Task: estimate the r2SCAN+rVV10 result for a substrate-free film of 10 cation planes cut parallel to (110) from a halite-type ZnO crystal (Fm-3m) (2×2 supercell, 3 H2O adsorbed on each surface per 51 Å² cell) (remark: not checked against measurements).
Answer: average cation Bader charge in cation layer 1 from the surface (averaged over both surfaces) 1.31 e, average cation Bader charge in cation layer 2 from the surface (averaged over both surfaces) 1.33 e, average cation Bader charge in cation layer 3 from the surface (averaged over both surfaces) 1.32 e, average cation Bader charge in cation layer 4 from the surface (averaged over both surfaces) 1.32 e and average cation Bader charge in cation layer 5 from the surface (averaged over both surfaces) 1.32 e

Task: estimate the r2SCAN+rVV10 result for a (110) slab in vacuum with 4 cation layers cleaved from bulk α-PbO2-type TiO2 (space group Pbcn) (indexed with a = 4.5 Å, b = 5.5 Å, c = 4.9 Å, coverage of 2 HF per 35 Å² on each surface) (remark: not checked against measurements).
Answer: average cation Bader charge in cation layer 1 from the surface (averaged over both surfaces) 2.38 e and average cation Bader charge in cation layer 2 from the surface (averaged over both surfaces) 2.35 e

Task: estimate the r2SCAN+rVV10 result for an isolated slab with 5 metal-atom layers built from bulk Fm-3m HfO2 in the (111) orientation (HF adsorbed on both faces, 1 per 44 Å² on each) (remark: not checked against measurements; the film left that phase as it relaxed, and what it became depends on the search).
Answer: average cation Bader charge in cation layer 1 from the surface (averaged over both surfaces) 2.67 e, average cation Bader charge in cation layer 2 from the surface (averaged over both surfaces) 2.68 e and average cation Bader charge in cation layer 3 from the surface (averaged over both surfaces) 2.68 e

Task: estimate the r2SCAN+rVV10 result for a (100) slab in vacuum with 3 cation layers cleaved from bulk α-PbO2-type SnO2 (space group Pbcn) (Miller indices referred to a 4.7 × 5.7 × 5.2 Å cell, clean surface) (remark: not checked against measurements).
Answer: average cation Bader charge in cation layer 1 from the surface (averaged over both surfaces) 2.45 e and average cation Bader charge in cation layer 2 from the surface (averaged over both surfaces) 2.58 e

Task: estimate the r2SCAN+rVV10 result for a free-standing ZrO2 slab (parent phase: monoclinic P21/c, orientation: (101), cation layers: 8) (H2O adsorbed on both faces, 3 per 42 Å² on each) (remark: not checked against measurements).
Answer: average cation Bader charge in cation layer 1 from the surface (averaged over both surfaces) 2.68 e, average cation Bader charge in cation layer 2 from the surface (averaged over both surfaces) 2.68 e, average cation Bader charge in cation layer 3 from the surface (averaged over both surfaces) 2.67 e and average cation Bader charge in cation layer 4 from the surface (averaged over both surfaces) 2.68 e

Task: estimate the r2SCAN+rVV10 result for a free-standing (111) film of 10 cation layers cut from polar orthorhombic (Pca21) Hf0.5Zr0.5O2 (polar axis c, Hf and Zr in alternate planes, with 1 × (OH⁻ added on the positive face and H⁺ added on the negative face) per 45 Å² cell) (remark: not checked against measurements).
Answer: cation Bader charge averaged over cation layer 1 (layer 1 at the positive polar face) 2.65 e, cation Bader charge averaged over cation layer 2 (layer 1 at the positive polar face) 2.67 e, cation Bader charge averaged over cation layer 3 (layer 1 at the positive polar face) 2.67 e, cation Bader charge averaged over cation layer 4 (layer 1 at the positive polar face) 2.67 e, cation Bader charge averaged over cation layer 5 (layer 1 at the positive polar face) 2.67 e and cation Bader charge averaged over cation layer 6 (layer 1 at the positive polar face) 2.67 e